First-principles data

single Ru adatom on one pseudomorphic layer of Rh grown on Cu(111); transition-state theory on PBEsol (remark: not checked against measurements; functionals disagree on its spin; the added element's arrangement is assumed; the prefactor is assumed, and may be tenfold off); hopping rate per path in the easiest direction at 25 °C: 2.2e+09 s⁻¹; hopping rate per path in the easiest direction at 100 °C: 1.4e+10 s⁻¹; hopping rate per path in the easiest direction at 250 °C: 1.2e+11 s⁻¹; hopping rate per path in the easiest direction at 400 °C: 4.2e+11 s⁻¹
a single Ru adatom on W(110) with Ir in a quarter of its top layer; transition-state theory on PBEsol with r2SCAN+rVV10's prefactor (remark: not checked against measurements; the added element's arrangement is assumed); hopping rate per path in the easiest direction at 25 °C: 1.2e-05 s⁻¹; hopping rate per path in the easiest direction at 100 °C: 0.033 s⁻¹; hopping rate per path in the easiest direction at 250 °C: 290 s⁻¹; hopping rate per path in the easiest direction at 400 °C: 44000 s⁻¹
Ag monomer on Ir(111); transition-state theory on RPBE with r2SCAN+rVV10's prefactor (remark: the same calculation in r2SCAN+rVV10 missed its lab check on barriers); hopping rate per path in the easiest direction at 25 °C: 4.7e+10 s⁻¹
S monomer on Ru(0001); transition-state theory on r2SCAN+rVV10 (remark: this method missed its lab check on barriers; the program warned about an electronic state); hopping rate per path in the easiest direction at 25 °C: 17000 s⁻¹; hopping rate per path in the easiest direction at 100 °C: 880000 s⁻¹; hopping rate per path in the easiest direction at 250 °C: 8e+07 s⁻¹; hopping rate per path in the easiest direction at 400 °C: 9.9e+08 s⁻¹
single Cu adatom on Zn-substituted Ta(110) (Zn in 1/4 of the top layer); transition-state theory on PBEsol with r2SCAN+rVV10's prefactor (remark: not checked against measurements; the added element's arrangement is assumed); hopping rate per path in the easiest direction at 25 °C: 14000 s⁻¹; hopping rate per path in the easiest direction at 100 °C: 660000 s⁻¹; hopping rate per path in the easiest direction at 250 °C: 5.3e+07 s⁻¹; hopping rate per path in the easiest direction at 400 °C: 6e+08 s⁻¹
single Cu adatom on Mn-substituted Mo(110) (Mn in 1/4 of the top layer); transition-state theory on r2SCAN+rVV10 with PBEsol's prefactor (remark: not checked against measurements; the added element's arrangement is assumed); hopping rate per path in the easiest direction at 25 °C: 1.2e+06 s⁻¹; hopping rate per path in the easiest direction at 100 °C: 2.1e+07 s⁻¹; hopping rate per path in the easiest direction at 250 °C: 5.7e+08 s⁻¹; hopping rate per path in the easiest direction at 400 °C: 3.5e+09 s⁻¹
single Mo adatom on Sn-substituted Co(0001) (Sn in 1/4 of the top layer); transition-state theory on r2SCAN+rVV10 with RPBE's prefactor (remark: not checked against measurements; the adatom is metastable, as it's lower once it enters or rearranges the surface; the added element's arrangement is assumed); hopping rate per path in the easiest direction at 25 °C: 0.0012 s⁻¹; hopping rate per path in the easiest direction at 100 °C: 1.4 s⁻¹; hopping rate per path in the easiest direction at 250 °C: 4400 s⁻¹; hopping rate per path in the easiest direction at 400 °C: 380000 s⁻¹
a single Fe adatom on Si(111), with one H on each top Si atom; transition-state theory on PBEsol (remark: the same calculation in r2SCAN+rVV10 missed its lab check on barriers; the adatom is metastable, as it's lower once it enters or rearranges the surface; it lies within the top layers, so is no ordinary adatom; the prefactor is assumed, and may be tenfold off); hopping rate per path in the easiest direction at 25 °C: 0.00052 s⁻¹; hopping rate per path in the easiest direction at 100 °C: 1.1 s⁻¹; hopping rate per path in the easiest direction at 250 °C: 7500 s⁻¹; hopping rate per path in the easiest direction at 400 °C: 1.1e+06 s⁻¹